Simulation summary

tetragonal Fe6Cu3PdNi2 (P4/mmm), -2.25% biaxial strain in the (001) plane, other dimensions held
functional: GGA-PBEsol
density of states within about 0.4 eV of the Fermi level: 0.822 states/eV per atom
spin polarisation near the Fermi level: -40.37 %
largest spin moment on one atom: 2.589 μB
energy relative to the unstrained cell: 16.41 meV/atom
mean in-plane stress, positive in tension: -10.30 GPa

rhombohedral CrHgO2 (R-3m), spins up-up-down-down
functional: LDA (VWN)
density of states within about 0.4 eV of the Fermi level: 0.723 states/eV per atom
largest spin moment on one atom: 1.953 μB
energy relative to the parallel start: 94.74 meV per Cr atom

monoclinic Cu4Sn2Te5S (Cm)
functional: rev-vdW-DF2
density of states within about 0.4 eV of the Fermi level: 0.607 states/eV per atom

rhombohedral Sn3Si3C8 (R3m), at 4.5 GPa
functional: r²SCAN
density of states within about 0.4 eV of the Fermi level: 0.037 states/eV per atom

orthorhombic BaSrAg2PSb (Imm2)
functional: r²SCAN
density of states within about 0.4 eV of the Fermi level: 0.078 states/eV per atom

orthorhombic Fe3B (Pnma), +2% biaxial strain in the (010) plane
functional: GGA-PBEsol
density of states within about 0.4 eV of the Fermi level: 0.952 states/eV per atom
spin polarisation near the Fermi level: -1.70 %
largest spin moment on one atom: 2.173 μB
energy relative to the unstrained cell: 7.406 meV/atom
mean in-plane stress, positive in tension: 5.594 GPa

Ti5CrMn6 (Immm), +1.5% uniaxial strain along [010]
functional: GGA-PBEsol
density of states within about 0.4 eV of the Fermi level: 0.949 states/eV per atom
energy relative to the unstrained cell: 2.853 meV/atom
uniaxial stress, positive in tension: 4.808 GPa

trigonal PtTiNb2S8 (P3m1), at 3 GPa
functional: HSE06+D3(BJ)
density of states within about 0.4 eV of the Fermi level: 0.279 states/eV per atom

Ag2PdAuSn2 (P4/nmm)
functional: DFT-LDA
density of states within about 0.4 eV of the Fermi level: 0.342 states/eV per atom

Ca2CoNi3 (C2/m), +2.4% uniaxial strain along [010]
functional: HSE
density of states within about 0.4 eV of the Fermi level: 0.327 states/eV per atom
spin polarisation near the Fermi level: -18.86 %
largest spin moment on one atom: 1.919 μB

trigonal NbPt3S8 (P-3m1), +1.2% biaxial strain in the (0001) plane
functional: HSE06+D3(BJ)
density of states within about 0.4 eV of the Fermi level: 0.139 states/eV per atom

monoclinic AgSnZnMnSe4 (C2), spins 120° spiral
functional: DFT-LDA
density of states within about 0.4 eV of the Fermi level: 0.320 states/eV per atom
largest spin moment on one atom: 3.695 μB
energy relative to the parallel start: 74.68 meV per Mn atom

orthorhombic PdCo2PtGe2 (Amm2), at 1.5 GPa
functional: vdW-DF2
density of states within about 0.4 eV of the Fermi level: 0.689 states/eV per atom
largest spin moment on one atom: 1.112 μB

orthorhombic CsNpAgS3 (Cmcm), +3.6% biaxial strain in the (001) plane
functional: DFT-LDA
density of states within about 0.4 eV of the Fermi level: 1.100 states/eV per atom
spin polarisation near the Fermi level: 99.99 %
largest spin moment on one atom: 3.208 μB

Zr4In2AlGa (Cmmm), +2% biaxial strain in the (001) plane
functional: r²SCAN-L
density of states within about 0.4 eV of the Fermi level: 0.670 states/eV per atom

orthorhombic Ti2P (Pnma), on the lattice of V2P
functional: AM05
density of states within about 0.4 eV of the Fermi level: 0.689 states/eV per atom

monoclinic NbW2Mo8 (C2/m), -2.4% biaxial strain in the (010) plane
functional: r²SCAN
density of states within about 0.4 eV of the Fermi level: 0.506 states/eV per atom
energy relative to the unstrained cell: 32.91 meV/atom
mean in-plane stress, positive in tension: -14.16 GPa

orthorhombic Ni2Si, +1% uniaxial strain along [010]
functional: HSE
density of states within about 0.4 eV of the Fermi level: 0.266 states/eV per atom

triclinic CoAuInSb (P-1)
functional: GGA-PBEsol
density of states within about 0.4 eV of the Fermi level: 0.594 states/eV per atom
energy relative to the Pmn21 order: 5.039 meV/atom

Sn3Pt2Se10 (P-3m1), -2% biaxial strain in the (0001) plane
functional: rev-vdW-DF2
density of states within about 0.4 eV of the Fermi level: 0.160 states/eV per atom
energy relative to the unstrained cell: 8.099 meV/atom
mean in-plane stress, positive in tension: -2.748 GPa

hexagonal TaWMo2Co12 (P-6m2)
functional: r²SCAN
density of states within about 0.4 eV of the Fermi level: 0.646 states/eV per atom
spin polarisation near the Fermi level: -5.48 %
largest spin moment on one atom: 0.685 μB

Ta6MoW4Ru (Imm2)
functional: HISS
density of states within about 0.4 eV of the Fermi level: 0.479 states/eV per atom

hexagonal VCo3 (P63/mmc), -1.5% biaxial strain in the (0001) plane
functional: r²SCAN
remark: doubtful: the average over energy may be far from the value at the Fermi level itself, and can even change the other way
density of states within about 0.4 eV of the Fermi level: 0.792 states/eV per atom

orthorhombic MgIr2O6 (Cmmm)
functional: DFT-LDA
density of states within about 0.4 eV of the Fermi level: 0.496 states/eV per atom

trigonal AlB7P6As2 (P3m1)
functional: HSE
density of states within about 0.4 eV of the Fermi level: 0.123 states/eV per atom

monoclinic Nb3PdO8 (Cm), on the lattice of Nb3NiO8
functional: r²SCAN
density of states within about 0.4 eV of the Fermi level: 0.299 states/eV per atom

monoclinic Cr2ZrS4 (C2/m), no spin
functional: GGA-PBEsol
density of states within about 0.4 eV of the Fermi level: 0.721 states/eV per atom
energy relative to the ferromagnetic start: 99.75 meV per Cr atom

orthorhombic BaSr2FeO5 (Immm), spins alternating (001) planes
functional: SCAN+rVV10
remark: doubtful: the cells may be in different spin or electronic states, so their differences needn't come from the stated change
density of states within about 0.4 eV of the Fermi level: 0.234 states/eV per atom
largest spin moment on one atom: 3.405 μB

IrGa4Al (I4/mcm), -3.6% biaxial strain in the (001) plane, other dimensions held
functional: HSE
density of states within about 0.4 eV of the Fermi level: 0.303 states/eV per atom
energy relative to the unstrained cell: 34.00 meV/atom
mean in-plane stress, positive in tension: -9.769 GPa

orthorhombic PtMoO4 (P21212)
functional: r²SCAN
density of states within about 0.4 eV of the Fermi level: 0.532 states/eV per atom
energy relative to the P2/c order: 55.34 meV/atom

orthorhombic Ti3Ag3Au (Cmmm), -0.8% biaxial strain in the (010) plane
functional: GGA-PBEsol
density of states within about 0.4 eV of the Fermi level: 0.625 states/eV per atom
spin polarisation near the Fermi level: 8.02 %
largest spin moment on one atom: 0.489 μB
energy relative to the unstrained cell: 1.219 meV/atom
mean in-plane stress, positive in tension: -1.409 GPa

tetragonal YCo2Si2 (I4/mmm)
functional: GGA-PBEsol
density of states within about 0.4 eV of the Fermi level: 0.610 states/eV per atom